Calculated properties

LiAgIn2Se4 (I-4)
functional: r2SCAN+rVV10
calculated band gap: 1.27 eV